[harmonic transition-state theory on r2SCAN+rVV10//rev-vdW-DF2] the reaction IrCl(CO)3* + AlI3* → Ir(CO)3* + AlClI3* on Al/Ir-terminated IrAl(110) (remark: the same calculation in rev-vdW-DF2 missed its lab check on barriers; the barrier may be far too high, as the path may not begin at the reactant's lowest pose; only an estimate, as no saddle converged): log10 of the forward rate constant in s⁻¹ (200 °C, per site at unit coverages) = 4.4, log10 of the forward rate constant in s⁻¹ (300 °C, per site at unit coverages) = 5.9, log10 of the forward rate constant in s⁻¹ (400 °C, per site at unit coverages) = 7.0
[r2SCAN with spin–orbit coupling] Al5W (space group P6322), r2SCAN structure: mean Fermi velocity = 8.04 ×10⁵ m/s
[optB86b-vdW on r2SCAN geometries] Ta4N3 (space group I4/mmm, No. 139), copper at the tantalum position, chemically ordered alloy, lowest inequivalent site, X-rich limits defined by the pure elements or by vacancies becoming spontaneous, ignoring other phases (remark: not checked against measurements): solution energy (Ta-rich, Cu from bulk Cu) = 1.56 eV, solution energy (N-rich, Cu from bulk Cu) = 0.76 eV
[HSE06 ΔSCF on r2SCAN+rVV10 geometries] α-cristobalite SiO2(101) with 4.9 single silanols per nm², C atom (in C4H9Cl2HfO; bonded to 3 H and C; one of 3 alike) of the adsorbed product of the step O-HfCl3* + tBuOH → O-HfCl2(OtBu)* + HCl (earlier: HfCl4 binds at O-H and loses Cl as HCl), coverage 0.61 per nm² (remark: not checked against measurements; the product may have lower forms): core-level C 1s binding-energy shift (relative to C bonded to 3 H and C in gaseous tBuOH) = -0.29 eV
[HSE06 on r2SCAN geometries] non-crystalline In–Ga–Zn oxide with [In]:[Ga]:[Zn] = 2:1:2, O atom (bonded to 1 In, 1 Ga and 2 Zn; 3.39 Å from the defect) at an O vacancy holding two H (charge +2; as one H on metal and a hydroxyl; the missing O was bonded to 2 In, 1 Ga and 1 Zn; nearest metals Zn at 1.9 Å, In at 2.2 Å, Ga at 2.4 Å, In at 2.6 Å and Zn at 3.2 Å) (remark: such values missed their lab check; a learned potential made the glass): quadrupole coupling C_Q of ¹⁷O = 3.38 MHz
[rev-vdW-DF2] Ru(dmpd) adsorbed on Ru(0001), dmpd: 2,4-dimethylpentadienyl (remark: this method missed its lab check): formation energy (against Ru(s), CH4(g) and H2(g)) = 5.62 eV
[DFT-r2SCAN] amorphous In-Ga oxide (In:Ga = 1:5), O atom (bonded to 2 In and 2 Ga at 1.87 to 2.57 Å), defect-free, quenched sample 2 (remark: such values missed their lab check; a learned potential made the glass): quadrupole coupling C_Q of ¹⁷O = 3.39 MHz, field-gradient asymmetry η = 0.86
[r2SCAN on r2SCAN+rVV10 geometries] bare monoclinic HfO2(-111), surface O atom (bonded to 3 Hf, and to Zn of the adsorbate; 0.6 Å below the adsorbate-free surface's top heavy atom) beside intact adsorbed ZnEt2, coverage 0.76 per nm²: Bader charge of O (ground state) = -1.35 e, Bader charge of O (with the core hole, counting its charge) = -0.83 e